Computed values

Task: estimate the ωB97M-V//ωB97X-D3(BJ) result for gaseous InCl2(iPr-amd) (name: dichloro(N,N'-diisopropylacetamidinato)indium).
Answer: contribution of indium 5s atomic orbitals to the molecular orbital holding the excess electron in the relaxed anion 38 %, contribution of indium 5p atomic orbitals to the molecular orbital holding the excess electron in the relaxed anion 24 %, contribution of chlorine 3p atomic orbitals to the molecular orbital holding the excess electron in the relaxed anion 19 %, contribution of nitrogen 2p atomic orbitals to the molecular orbital holding the excess electron in the relaxed anion 9 %, fraction of the relaxed anion's excess-electron orbital outside the occupied free-atom shells 5 % and r<sub>rms</sub> of the extra electron's orbital in the relaxed anion 2.2 Å